DFT results

According to r2SCAN+rVV10, a single tungsten adatom on Cu(100) whose surface layer is a quarter Ir (remark: a lower site may have been missed; the added element's arrangement is assumed) has a minimum adatom–Cu distance at the TS of the lowest-barrier hop of 2.34 Å, a transition-state height above the clean surface's topmost atom, for the lowest-barrier hop of 1.20 Å, a net atomic charge from Bader analysis at the saddle of the easiest hop of 0.73 e and an abs(ms) of the adatom from Hirshfeld partitioning, saddle point of the lowest-barrier hop of 0.93 μB.